Task: estimate the HSEsol result for an In dopant on an Al site (InAl) (8-fold site) in tetragonal RuRh2Al3 (space group No. 123) (1 in 12).
Answer: density of electronic states g(E) within roughly 0.4 eV on either side of the Fermi level 0.188 states/eV per atom

Task: estimate the r2SCAN+SOC result for Nb4AlC3 MAX phase.
Answer: density of electronic states g(E) within roughly 0.4 eV on either side of the Fermi level 0.307 states/eV per atom

Task: estimate the HISS result for orthorhombic ordered Sn0.5Ge0.5InP2 (space group No. 42).
Answer: density of electronic states g(E) within roughly 0.4 eV on either side of the Fermi level 0.067 states/eV per atom

Q: What does r²SCAN give for an Au dopant on an Ag site (AuAg) (site 3 of 3) in tetragonal Ag5Cu2 (space group No. 139) (1 in 25)?
A: The density of electronic states g(E) within roughly 0.4 eV on either side of the Fermi level is 0.269 states/eV per atom.

Q: What does BEEF-vdW give for rhombohedral Y3Cu9ZnGa5 (space group No. 155) (middle pair)?
A: The density of electronic states g(E) within roughly 0.4 eV on either side of the Fermi level is 0.493 states/eV per atom.

Q: What does WC give for monoclinic Ta3NbV (space group No. 12)?
A: The density of electronic states g(E) within roughly 0.4 eV on either side of the Fermi level is 1.409 states/eV per atom.

Q: What does HSE06 give for hexagonal Sc4CuC2Sb (space group No. 187)?
A: The density of electronic states g(E) within roughly 0.4 eV on either side of the Fermi level is 0.424 states/eV per atom.

Q: What does HSE06+D3(BJ) give for a Pb dopant on a Nb site (PbNb) in 1T-NbTe2 (11.1% Pb) (remark: doubtful: the cells may differ in a second way, such as a distortion that only some of them made, so their differences needn't come from the stated change)?
A: The density of electronic states g(E) within roughly 0.4 eV on either side of the Fermi level is 0.364 states/eV per atom.

Q: What does HISS give for the neutral P vacancy (VP) in tetragonal BaPdCu5P2 (space group No. 123) (36-atom cell)?
A: The density of electronic states g(E) within roughly 0.4 eV on either side of the Fermi level is 0.173 states/eV per atom.

Task: estimate the r²SCAN result for the neutral Y self-interstitial (Y_i) in cubic Y4AsSe3 (space group No. 221) (32-atom cell).
Answer: density of electronic states g(E) within roughly 0.4 eV on either side of the Fermi level 0.438 states/eV per atom

Task: estimate the HSE06 result for Ge substituting for Si (9-fold site) in Zr5Si3 (space group Fmmm) (1 in 12).
Answer: density of electronic states g(E) within roughly 0.4 eV on either side of the Fermi level 0.700 states/eV per atom

Task: estimate the r2SCAN-L result for Ti8GaC4 (space group C2/m).
Answer: density of electronic states g(E) within roughly 0.4 eV on either side of the Fermi level 0.598 states/eV per atom